r2SCAN gives a Hg_{Na} center in K2NaAlP2 [No. 72] (10% Hg) a lattice constant a of 6.637 Å, a lattice constant b of 14.58 Å, a lattice constant c of 6.266 Å, a mean distance from the doped site to its 12 nearest neighbours of 3.174 Å and a change in volume per atom of 0.358 %.